GGA-PBEsol gives the (110) face of CsCl-type VFe (t_film = 16.1 Å) a work function of 4.56 eV.